With r²SCAN+rVV10, we obtain for wurtzite Al0.75Sc0.25N with C on 4.17% of the anion sites and O on 4.17% of the anion sites (stress-free, one quasi-random Al36Sc12C2N44O2 cell) (remark: not checked against measurements) an a lattice parameter of 3.237 angstrom and a cell parameter c of 4.949 angstrom.

With harmonic transition-state theory on optB88-vdW//rev-vdW-DF2, we obtain for the dissociation of adsorbed CH3C(CH3)CH3 into adsorbed CH3C(CH2)CH3 and H on Ru(10-11) (remark: the same calculation in rev-vdW-DF2 missed its lab check on barriers) a lg(k_fwd/s⁻¹) at 200 °C of 12.6, a lg(k_fwd/s⁻¹) at 300 °C of 12.7, a lg(k_fwd/s⁻¹) at 400 °C of 12.7 and a 300 °C reverse rate constant per site at unit coverages, log10(k/s⁻¹) of 5.6.

With DFT (PBEsol), we obtain for the band of the N-H stretch of hydrogen-bonded NH bonded to two Si (one mode per cell) at the reacting site after the step N-HfCl3* + NH3 → N-HfCl2(NH2)* + HCl (earlier: HfCl4 binds at N-H and loses Cl as HCl) on β-Si3N4(0001) with 6.0 NH2 and 6.0 NH per nm² (1.5 nm² cell) (remark: such values missed their lab check in r2SCAN+rVV10; the product may have lower forms) a band position (harmonic approximation) of 2835 cm⁻¹.

With ωB97M-V//ωB97X-D3(BJ), we obtain for gaseous CoCl⁻ (quartet, anion of: cobalt monochloride) (remark: the doublet is spin-contaminated, so the true gap may differ much) an electronic energy of the doublet relative to the quartet of 0.41 eV.

With r²SCAN with semicore states, we obtain for an In atom (bonded to 5 O at 2.03 to 2.22 Å) in amorphous In-Ga-Zn oxide (In:Ga:Zn = 2:1:1) (defect-free, quenched sample 1) (remark: such values missed their lab check, which had only other elements; a learned potential made the glass) a ¹¹⁵In NMR quadrupolar coupling parameter C_Q of -204 MHz.

With r²SCAN+rVV10, we obtain for the band of the bend of SiH bonded to four Si (2 modes per cell) at the reacting site after the step SnH4(g) → SnH3* + H* (at an adatom and the nearest rest atom (bare Si and bare Si)) on clean Si(111)-2×2 with adatoms (1.5 nm² cell) (remark: not checked against measurements; this method's intensities are noisy on Si and Ge, and weak ones by twofold or more; the product may have lower forms) an infrared intensity per cell for polarization perpendicular to the surface of 0.7 km/mol.

With r²SCAN+rVV10, we obtain for an unsupported 5-cation-layer ZrO2 (111) slab cleaved from the centrosymmetric orthorhombic Pbcn phase (indexed on a 5.0 × 5.6 × 5.2 Å cell, with 2 × (O replaced by 2 F) on each face per 48 Å² cell) (remark: not checked against measurements; the Pbcn crystal isn't quite a minimum) a ⟨dM–O⟩ for surface μ_3-O of 2.12 angstrom and an average Bader charge of 3-fold coordinated surface O of -1.34 e.

Calculations on the polar Pca2₁ phase of ZrO2 with 6.25 cat.% Ge (clamped to the polar phase's (001) plane at +2% biaxial strain, in its own lowest orientation, one quasi-random Zr30Ge2O64 cell) with DFT-LDA (remark: not checked against measurements) yield a shortest lattice parameter of the pseudocubic cell of 4.933 angstrom, a bpc (apc ≤ bpc ≤ cpc) of 5.098 angstrom and a largest pseudocubic lattice parameter of 5.333 angstrom.

With r²SCAN+rVV10//rev-vdW-DF2, we obtain for Rh(PF3)3* on the Si-terminated RhSi(011) surface (MnP structure type, axes b < a < c) (remark: the same calculation in rev-vdW-DF2 missed its lab check) a ΔEf [Rh(s), HF(g), PH3(g), H2(g) reference] of -8.91 eV.

Calculations on a single Ga_Al defect 5.4 Å beneath the Al-terminated Al3Ti(110) surface with rev-vdW-DF2 (remark: this method missed its lab check on pure metals) yield an energy change on replacing one aluminum atom with gallium drawn from gaseous GaH3 less 3/2 H2, the removed atom going to solid aluminum of -1.48 eV.

Calculations on the etch reaction AlF3(s) + 3 CH4(g) → Al(CH3)3(g) + 3 HF(g) of bulk AlF3 (space group R-3c) with ωB97M-V//r²SCAN+rVV10 (remark: only r2SCAN+rVV10 has a lab check's verdict) yield an overall reaction energy per atom removed of 9.04 eV.

With HSE06 on r²SCAN geometries, we obtain for a Zn atom (neighbours O at 1.85, 1.97 and 1.97 Å; nearest metal Ga at 2.71 Å; 2.04 Å from the defect) at an O vacancy (charge +1; the missing O was bonded to 1 Ga and 2 Zn; nearest metals Ga at 1.7 Å, Zn at 2.0 Å, Zn at 2.1 Å, Zn at 2.9 Å and Zn at 3.8 Å) in amorphous ternary oxide containing gallium and zinc in a mole ratio of 1 to 1 (remark: a learned potential made the glass; this form is never the stable one in HSE06) a site-projected s spin magnetisation (PAW sphere) of 0.007 electrons, a p-orbital spin population in the atom's PAW sphere of 0.016 electrons and a local d spin magnetization in the PAW sphere of 0.009 electrons.